Simulation summary

LAK on r2SCAN geometries run on amorphous indium gallium oxide with an atomic In:Ga ratio of 1:2, Ga atom (bonded to 4 O; 3.08 Å from the defect) at an O vacancy holding one H (charge -1; as H on metal; the missing O was bonded to 1 In and 2 Ga; nearest metals Ga at 1.6 Å, In at 1.7 Å, Ga at 2.1 Å, Ga at 3.2 Å and Ga at 3.8 Å) (remark: such values missed their lab check; a learned potential made the glass; metals trap two of the electrons, and in HSE06 such forms are almost never as stable as charge +1) finished: ⁷¹Ga quadrupolar coupling constant C_Q = 18.6 MHz
r²SCAN run on amorphous Ga2O3, Ga atom (bonded to 5 O; to 4 O without the defect; 2.69 Å from the defect) at interstitial H (charge +1; as a hydroxyl; nearest metals Ga at 2.4 Å, Ga at 2.5 Å, Ga at 2.7 Å, Ga at 3.0 Å and Ga at 3.5 Å) (remark: such values missed their lab check; a learned potential made the glass; includes a lasting rearrangement of the glass; the sign means little, as η is near 1) finished: ⁷¹Ga quadrupolar coupling constant C_Q = -14.5 MHz, η (EFG) = 1
HSE06 on r2SCAN geometries run on amorphous Ga-Zn oxide (Ga:Zn = 1:1), Ga atom (bonded to 4 O; 3.92 Å from the defect) at an O vacancy (charge 0; the missing O was bonded to 2 Ga and 1 Zn; nearest metals Ga at 1.4 Å, Zn at 1.8 Å, Ga at 2.0 Å, Zn at 3.1 Å and Zn at 3.2 Å) (remark: such values missed their lab check; a learned potential made the glass) finished: ⁷¹Ga quadrupolar coupling constant C_Q = -13.9 MHz
r²SCAN run on amorphous indium gallium oxide with an atomic In:Ga ratio of 1:5, Ga atom (bonded to 5 O; 2.55 Å from the defect) at an O vacancy (charge +2; the missing O was bonded to 1 In and 2 Ga; nearest metals In at 2.3 Å, Ga at 2.5 Å, Ga at 2.9 Å, Ga at 3.1 Å and Ga at 3.3 Å) (remark: such values missed their lab check; a learned potential made the glass; includes a lasting rearrangement of the glass) finished: ⁷¹Ga quadrupolar coupling constant C_Q = 35.9 MHz, η (EFG) = 0.30
LAK on r2SCAN geometries run on amorphous Ga-Zn oxide (Ga:Zn = 5:1), Ga atom (neighbours O at 1.89, 1.90, 1.97 and 2.01 Å; H at 1.62 Å; nearest metal Ga at 2.97 Å; 1.62 Å from the defect) at an O vacancy holding two H (charge 0; as two H on metals; the missing O was bonded to 3 Ga; nearest metals Ga at 1.7 Å, Ga at 1.9 Å, Ga at 2.0 Å, Ga at 3.2 Å and Zn at 3.2 Å) (remark: such values missed their lab check; a learned potential made the glass; includes a lasting rearrangement of the glass) finished: ⁷¹Ga quadrupolar coupling constant C_Q = -18.7 MHz, η (EFG) = 0.78
r²SCAN run on amorphous InGaZnO_x (In/Ga/Zn molar ratio 1/4/1), Ga atom (bonded to 4 O; 2.85 Å from the defect) at interstitial H (charge +1; as a hydroxyl; nearest metals Ga at 2.4 Å, In at 2.8 Å, Ga at 2.8 Å, Ga at 3.0 Å and In at 3.1 Å) (remark: such values missed their lab check; a learned potential made the glass; the sign means little, as η is near 1) finished: ⁷¹Ga quadrupolar coupling constant C_Q = 9.2 MHz, η (EFG) = 0.93
LAK on r2SCAN geometries run on amorphous gallium zinc oxide with an atomic Ga:Zn ratio of 2:1, Ga atom (bonded to 4 O; 3.91 Å from the defect) at an O vacancy (charge 0; the missing O was bonded to 2 Ga and 1 Zn; nearest metals Ga at 1.7 Å, Zn at 1.7 Å, Ga at 2.4 Å, Ga at 3.2 Å and Ga at 3.5 Å) (remark: such values missed their lab check; a learned potential made the glass) finished: ⁷¹Ga quadrupolar coupling constant C_Q = 24.1 MHz